Calculated properties

beta-Si<sub>3</sub>N<sub>4</sub>, Os on the Si site, net spin moment: 1 μB for charge +1, 0 μB for charge 0 by HSE (remark: such values missed their lab check) => lattice relaxation energy in charge state +1, starting from the relaxed structure of charge state 0 0.67 eV, S (q = +1, from the q = 0 geometry) 14, effective vibrational energy ħΩ of the charge +1 state along the +1/0 configuration coordinate 37 meV, lattice relaxation energy in charge state 0, starting from the relaxed structure of charge state +1 0.69 eV, S (q = 0, from the q = +1 geometry) 14, effective vibrational energy ħΩ of the charge 0 state along the +1/0 configuration coordinate 39 meV
gas-phase silylation Ir(acac)(CO)2 + SiH2Cl2 → Ir(SiHCl2)(CO)2 + Hacac, Hacac: acetylacetone (enol), acac: acetylacetonate by ωB97X-D3(BJ) => S(TS) − ΣS(isolated starting reactants) at 298 K and 1 bar for step 1 of 2 on the singlet path -171.3 J/(mol K), zero-point vibrational energy (ZPVE) of the transition state relative to the separated reactants for singlet step 1 of 2 0.4 kJ mol⁻¹
m-ZrO<sub>2</sub> (P21/c), ε<sub>xx</sub> = ε<sub>yy</sub> = +1% referred to the polar phase's (111) plane, this phase's own lowest-energy orientation by DFT-LDA (remark: not checked against measurements) => energy above the polar Pca2_1 film 19.1 meV per formula unit
added Al atom in organosilicate glass (SiCOH), methyl-to-silicon ratio 2:3, charge state +1, E<sub>F</sub> at midgap, averaged over the lowest-energy site of each cell by r2SCAN+rVV10 on r2SCAN geometries (remark: not checked against measurements; the glass is a bond-switching model) => solution energy relative to bulk Al 0.63 eV, solution energy relative to an isolated Al atom -3.11 eV